Q: What does PBE0-D3(BJ)/SMD//B3LYP-D4 give for HF/H<sub>3</sub>O⁺-mediated cleavage of the Hf–N bond in aqueous solution (oxidised hafnium nitride surface modelled as a Hf(OH)<sub>3</sub>-NH<sub>2</sub> cluster) (route starting with metal binding of the new group, in 1 M pre-associated etchant with 3 extra explicit solvent waters) (remark: this method missed its lab check; the metal has fewer neighbors than in many solids, so may react far more easily than its film; the metal may hold too few waters; ωB97M-V's barriers on metals are below measured ones)?
A: The Gibbs energy barrier at 25 °C (largest rise from the reactants or any minimum reached first) is 50.0 kJ/mol and the log10 of the Eyring rate per bond in s⁻¹ (25 °C, 1 mol/L of preassociated etchant) is 4.0.

Task: estimate the ωB97M-V/C-PCM//B3LYP-D4 result for the aqueous wet-etch step in which two HF together break the Si-O bond of the SiO<sub>2</sub> model SiF<sub>3</sub>-OSi(OH)<sub>3</sub> (associative mechanism, not the lowest pathway located, 3 additional explicit waters, preformed etchant complex at 1 mol/L) (remark: this method missed its lab check).
Answer: Gibbs energy barrier at 25 °C (largest rise from the reactants or any minimum reached first) 52.7 kJ/mol

Q: What does ωB97M-V/C-PCM//B3LYP-D4 give for neutral Si–Ge bond hydrolysis in SiH(SiH<sub>3</sub>)<sub>2</sub>–GeH<sub>3</sub> (SiGe cluster model) in water (direct pathway with no adduct intermediate, in pure water, 3 extra water molecules treated explicitly) (remark: this method missed its lab check; ωB97M-V's barriers for Ge and SiGe are far above those from measured etch rates)?
A: The Gibbs energy barrier at 25 °C (largest rise from the reactants or any minimum reached first) is 142.4 kJ/mol and the log10 of the Eyring rate per bond in s⁻¹ (25 °C, in pure water) is -12.1.

Q: What does ωB97M-V/C-PCM//B3LYP-D4 give for the aqueous oxidation of the Ge-H bond of Ge(SiH3)3-H (a cluster model of SiGe) by H2O2 (3 further explicit waters, etchant at 1 mol/L, one-step oxidation) (remark: this method missed its lab check; B3LYP-D4 and ωB97M-V disagree, so the saddle may be misplaced; probably too high, as this functional overestimates saddles with a long O-O bond; ωB97M-V's barriers for Ge and SiGe are far above those from measured etch rates)?
A: The Gibbs energy barrier at 25 °C (largest rise from the reactants or any minimum reached first) is 166.6 kJ/mol and the log10 of the Eyring rate per bond in s⁻¹ (25 °C, 1 mol/L of etchant) is -16.4.

Q: What does LC-ωPBE-D3(BJ)/SMD//B3LYP-D4 give for the aqueous cleavage of the Si-O bond of Si(OSiH3)(OH)2-OH (a cluster model of SiO2) by HF with H3O⁺ (3 further explicit waters, etchant at 1 mol/L, its parts already together, associative path) (remark: this method missed its lab check)?
A: The Gibbs energy barrier at 25 °C (largest rise from the reactants or any minimum reached first) is 69.5 kJ/mol and the log10 of the Eyring rate per bond in s⁻¹ (25 °C, 1 mol/L of preassociated etchant) is 0.6.

Task: estimate the ωB97M-V/C-PCM//B3LYP-D4 result for Si-H bond breaking in SiH<sub>3</sub>-H (etch species: OH⁻, solvent: water) (associative pathway, 3 additional explicit waters, etchant concentration 1 mol/L) (remark: this method missed its lab check).
Answer: Gibbs energy barrier at 25 °C (largest rise from the reactants or any minimum reached first) 63.8 kJ/mol and log10 of the Eyring rate per bond in s⁻¹ (25 °C, 1 mol/L of etchant) 1.6

Q: What does ωB97M-V/C-PCM//B3LYP-D4 give for the aqueous oxidation of the Si-Si bond of Si(OSiH3)2(SiH3)-SiH3 (a cluster model of silicon under its native oxide) by HO2⁻ (with 3 extra water molecules treated explicitly, 1 mol L⁻¹ etchant, oxidation via a multistep mechanism) (remark: this method missed its lab check; rough, as its top isn't a saddle)?
A: The Gibbs energy barrier at 25 °C (largest rise from the reactants or any minimum reached first) is 28.7 kJ/mol and the log10 of the Eyring rate per bond in s⁻¹ (25 °C, 1 mol/L of etchant) is 7.8.

Q: What does DLPNO-CCSD(T)/CBS//B3LYP-D4 plus ωB97M-V/SMD solvation give for the aqueous-phase H<sub>2</sub>O<sub>2</sub>/HCl oxidation of the Si–Si bond in a SiH<sub>2</sub>(SiH<sub>3</sub>)-SiH<sub>3</sub> cluster representing silicon (extra explicit H2O: 3, etchant: 1 M and preassociated, oxidation: single-step) (remark: this method missed its lab check)?
A: The Gibbs energy barrier at 25 °C (largest rise from the reactants or any minimum reached first) is 136.1 kJ/mol and the log10 of the Eyring rate per bond in s⁻¹ (25 °C, 1 mol/L of preassociated etchant) is -11.0.